DFT results

compound & symmetry & system & method & remark & result \\
\hline
NaSb$_{2}$NbO$_{6}$ & P4mm & at p = 2 GPa & PBE+D3(BJ) & - & average electron effective mass 0.57 m_e \\
ordered Sc$_{0.8}$Al$_{0.2}$N & R-3m & - & PBEsol & doubtful: the gap is so narrow that the bands may be crossed or inverted & computed band gap E$_{g}$ 0.06 eV \\